First-principles data

With HSE06, we obtain for Ti3Au2Ga [No. 123] an E_form of -0.38 eV per atom.
Calculations on Ga2Al2BN5 [R3m] with LDA yield an E_form of -1.13 eV per atom.
With r2SCAN, we obtain for BaAgGaSn2 [I-4m2] an E_form of -0.43 eV per atom.
Calculations on BeCd4S5 [I-4] with MACE-MPA-0 (machine-learned potential) yield an E_form of -0.70 eV per atom.
With r²SCAN+rVV10, we obtain for NiAs-type CrTe an E_form of -0.36 eV per atom.
With LDA, we obtain for MnGaSi [I4/mmm] an E_form of -0.27 eV per atom.
With LDA, we obtain for W4Se3S3Te2 [No. 1] (remark: doubtful: it includes the strain energy of another functional's geometry) an E_form of -0.61 eV per atom.
With vdW-DF-C09, we obtain for CdGe2I6 [C2/m] an E_form of -1.05 eV per atom.
Calculations on CdHg3SeS2Te [No. 8] with HSE06 yield an E_form of -0.34 eV per atom.
Calculations on ZrPd2Ga [No. 225] with HSE06 (remark: doubtful: it includes the strain energy of another functional's geometry) yield an E_form of -0.90 eV per atom.
Calculations on Sc2TiPd3 [No. 65] with rMS-RPBEl (remark: doubtful: it includes the strain energy of another functional's geometry) yield an E_form of -0.79 eV per atom.
With revTPSS, we obtain for MoCuNi2 [No. 25] an E_form of 0.11 eV per atom.
With HSE06, we obtain for CaLa [No. 129] (remark: doubtful: it includes the strain energy of another functional's geometry) an E_form of 0.05 eV per atom.
With OFR2, we obtain for CuHf2Sb3 [No. 115] an E_form of -0.40 eV per atom.
Calculations on Hf2PdPt3Au2 [No. 21] with r2SCAN yield an E_form of -0.89 eV per atom.
Calculations on CsCuCdS2 [Cmme] with PET-OMat-S (machine-learned potential) yield an E_form of -0.74 eV per atom.
Calculations on GdSH [P63/mmc] with PBEsol yield an E_form of -1.65 eV per atom.
With MACE-MPA-0 (machine-learned potential), we obtain for AlSnO3 [No. 162] an E_form of -2.25 eV per atom.
With r2SCAN, we obtain for VNi2Al2Ga [No. 139] an E_form of -0.49 eV per atom.
With r2SCAN, we obtain for MoCu6Al [No. 123] an E_form of 0.09 eV per atom.
With PET-OMat-S (machine-learned potential), we obtain for InAl4N5 [R3m] an E_form of -1.07 eV per atom.
Calculations on Cd2AuAg6Zn3 [C2/m] with HSE06 yield an E_form of -0.06 eV per atom.
With rVV10, we obtain for TlAlSSe [Pm] an E_form of -0.48 eV per atom.
Calculations on ZrTaB4 [No. 71] with MS-B86bl yield an E_form of -0.84 eV per atom.
With LDA, we obtain for SrLaCu2Sb2 [No. 164] an E_form of -0.77 eV per atom.
With r²SCAN+D3(BJ), we obtain for Y3Cu3SiGe2 [No. 189] an E_form of -0.71 eV per atom.
With AM05, we obtain for VZnGa2 [No. 123] an E_form of -0.14 eV per atom.
Calculations on Sb4O7 [No. 2] with PBEsol yield an E_form of -1.35 eV per atom.
Calculations on YZrCu2 [No. 38] with r²SCAN+SOC (remark: doubtful: it includes the strain energy of another functional's geometry) yield an E_form of -0.13 eV per atom.
Calculations on ZrGeO4 [No. 65] with HSE06 yield an E_form of -2.58 eV per atom.
With r2SCAN, we obtain for HfTi2In3 [No. 164] an E_form of -0.09 eV per atom.
With r²SCAN+SOC, we obtain for ZrAu5Sb [No. 123] an E_form of -0.20 eV per atom.